{"compound": "low-density amorphous InGaZnO4 (4.75 g/cm³)", "system": "O atom (bonded to 1 In and 3 Zn; 3.95 Å from the defect) at interstitial H (charge +1; as a hydroxyl; nearest metals In at 2.6 Å, In at 2.7 Å, Zn at 3.0 Å, Zn at 3.6 Å and Zn at 3.8 Å)", "method": "DFT (r2SCAN)", "remark": "not checked against measurements; a learned potential made the glass; without the cell's charged background, about 0.2 eV higher per unit of positive charge; with the core hole its sign may differ", "O 1s XPS binding energy shift (initial-state approximation) referenced to the mean of all O sites in the defect-free film [eV]": -0.16, "initial-state O 1s core-level binding energy shift relative to the same atom in the defect-free structure [eV]": 0.07}